With spin-polarized r²SCAN+rVV10 on geometries relaxed without spin, we obtain for tetragonal (P4mm) PbZr0.5Ti0.5O3(001) sandwiched between short-circuited V(001) electrodes (17 cation planes thick, ending in PbO, ordered alloy, bcc V strained to fit the film, single domain) (remark: the same calculation in r2SCAN+rVV10 missed its lab check; the electrode is strained by up to 5.3%; an interface reacted; includes any change in the interface's bonding) a change in the interfacial barrier EC − EF on ferroelectric switching (P away from minus toward the electrode) of 0.40 eV.
Calculations on the Cu–Sn complex (Cu(i)–Sn(Hf)) in monoclinic hafnium oxide (most favourable atomic arrangement for each defect charge) with HSE06 (remark: not checked against measurements) yield a (2+/+) thermodynamic transition level above the valence band edge of 2.46 eV, a ∂(ε(+2/+1) − E_VBM)/∂P of 0 meV/GPa and a pressure coefficient of the energy separation from the (+2/+1) level up to the CBM of 0 meV/GPa.
Calculations on interstitial Ti in zinc-blende GaAs [F-43m] (charge +1, spin 3/2, about Td symmetry, nucleus: Ti with 4 Ga at 2.63 Å and 6 As at 2.85 Å, part of the defect and with the most spin) with r²SCAN on HSE06 geometries (remark: transition-metal guests' couplings missed their lab check; much of the isotropic part may be the PAW potential's error; the orbital term is left out, and may be large; in a test radical the isotropic part was over 25% off the all-electron value) yield an A_iso(⁴⁷Ti) of 1.87 MHz.
Calculations on chlorine trapped by the aluminum vacancy in tetragonal AlTiN2 [I41/amd] (Cl next to 6 N, 3 Ti and 1 Al, with one Ti shifted from its own site onto an Al site) with r2SCAN yield a shortest Cl-N interatomic distance of 2.18 Å, a shortest Cl-Ti interatomic distance of 2.38 Å, a shortest Cl-Al interatomic distance of 2.69 Å and a Cl–vacancy distance (vacancy on the nearest ideal Ti site) of 0.56 Å.
Calculations on an O atom (bonded to 3 Ga; 3.33 Å from the defect) (the higher in coupling of 2 such) at an O vacancy holding one H (charge +1; as H on metal; the missing O was bonded to 3 Ga; nearest metals Ga at 1.8 Å, Ga at 2.1 Å, Ga at 2.4 Å, Ga at 3.2 Å and Ga at 3.5 Å) in a-Ga2O3 with r2SCAN (remark: such values missed their lab check; a learned potential made the glass) yield a ¹⁷O C_Q of 5.00 MHz and an electric field gradient asymmetry parameter of 0.13.
Calculations on the ligand transfer F* + TiCl4 → Cl* + TiFCl3, which hands Cl to a top Ga atom (originally bonded to 3 N and 3 F) on 3/4-ML F-covered GaN(0001) (ML = one F per top Ga) (1.40 nm² surface cell) with HSE06-D3(BJ)//r²SCAN+rVV10 (remark: r2SCAN+rVV10 missed its lab check on barriers; a higher saddle may lie on the way; a lower path may exist; other bonds change too; the polar slab has an unscreened field; the saddle may be that of another motion) yield an activation barrier relative to the adsorbed state of 0.62 eV, a transition state energy with respect to the separated reactants of -2.06 eV and an Ea,rev (from the adsorbed products) of 0.15 eV.
Calculations on the formation of RhH(CH2CHCH2)Br(CO)2 from Rh(CH2CHCH2)(CO)2 and HBr by gas-phase oxidative addition with PW6B95-D3(BJ)//ωB97X-D3(BJ) (remark: the same calculation in ωB97M-V missed its lab check on transition metals' reaction enthalpies; the path may end in a higher isomer of the product) yield an enthalpy change of the reaction at 298 K of -38.3 kJ/mol.
Calculations on a regular Al-O bond adjacent to the Al2O3/4H-SiC(0001) interface (1.3 Å into the amorphous Al2O3 from interface 1, the Si face, (0001), of 4H-SiC against Al2O3, total charge 0, reaction: Al-O + H2O → Al-OH + H-O) with r²SCAN+rVV10 (remark: one path at one site in one model; an end point may not be fully relaxed; r2SCAN's zero-point terms may not suit the hybrids; not checked against measurements) yield a transition-state energy, ETS, with the bare neutral site and H2O in the gas phase as the energy zero of 0.58 eV.
With r²SCAN+rVV10, we obtain for a free-standing (101) film of 16 cation layers cut from polar orthorhombic (Pca21) Hf0.5Zr0.5O2 (polar axis c, Hf and Zr in alternate planes, bare) (remark: not checked against measurements; it may have no barrier to the lower form; only metastable; the k-mesh can miss a band edge) an electron affinity (EA) based on the bulk conduction band edge, on the face with positive polarisation charge of -0.13 eV and an electron affinity of the P− face measured from the bulk EC of 3.87 eV.
Calculations on an Ag substitutional on O (AgO) in tetragonal iridium oxide [P42/mnm] with optB86b-vdW on r²SCAN geometries (remark: not checked against measurements) yield a solution energy of Ag relative to bulk Ag and O2 of 6.77 eV.
With r2SCAN, we obtain for interstitial boron at the coincidence interface joining Si-terminated NiSi2(111) and Ta-terminated WC-type TaN(0001) (one solute per 0.88 nm² of interface, lattice-matched at 7:12 surface cells with a 10.9° twist, mismatch strain of -1% and -1% taken up by TaN) (remark: not checked against measurements; an idealized interface, with no sites tried inside the TaN) an interstitial segregation energy from bulk NiSi2 at the lowest-energy segregation site (negative if exothermic) of -3.44 eV.
With ωB97M-V/SMD//B3LYP-D4, we obtain for HF2⁻ attack on Si(SiH3)3–Br (molecular model of silicon after a halogen etch) in water with rupture of the Si–Br bond (with 3 extra explicit water molecules and 1 M etchant, via an associative route) (remark: this method missed its lab check; the change with temperature is unreliable; rough, as its top isn't a saddle) a Gibbs free energy of activation ΔG‡ at 80 °C for the greatest climb from the reactants or any previously reached minimum of 25.8 kJ/mol and a log10 of the reaction rate per bond in 1/s from the Eyring equation at 80 °C with 1 M etchant of 9.0.